Calculated properties

With DFT-PBEsol, we obtain for monoclinic Mg₂BN₂I [C2/c, no. 15] a hole mass (harmonic mean over directions) of 1.314 m_e, a shear modulus (Hill average) of 33.22 GPa, a Young's modulus (Hill average) of 85.92 GPa, a Poisson's ratio (Hill average) of 0.293 and a longitudinal speed of sound in a polycrystal of 5.577 km/s.
Calculations on CaMgHf2O6 [Imm2] with DFT (LDA) yield a hole mass (harmonic mean over directions) of 1.066 m_e.
Calculations on BaCaBiBr [R-3m] with r2SCAN+D4 yield a hole mass (harmonic mean over directions) of 1.521 m_e.
Calculations on Cu2ZnI4 [I-42m] with rMS-RPBEl yield a hole mass (harmonic mean over directions) of 0.678 m_e.
With DFT (r2SCAN), we obtain for rhombohedral In₃Ga₃AlP₇ [R3m, no. 160] a hole mass (harmonic mean over directions) of 0.238 m_e.
Calculations on trigonal NaInRuH₆ [P312, no. 149] with DFT-PBEsol yield a hole mass (harmonic mean over directions) of 1.785 m_e, a shear modulus (Hill average) of 16.35 GPa, a Young's modulus (Hill average) of 43.38 GPa, an elastic constant C11 of 121.8 GPa and an elastic constant C12 of 63.65 GPa.
Calculations on tetragonal MgAg₂GeS₄ [P4̄2m, no. 111] with DFT-PBEsol (remark: doubtful: two programs disagree under PBEsol) yield a hole mass (harmonic mean over directions) of 1.477 m_e.
With optB86b-vdW, we obtain for rhombohedral La₂ZnPtO₆ [R3̄, no. 148] a hole mass (harmonic mean over directions) of 1.893 m_e.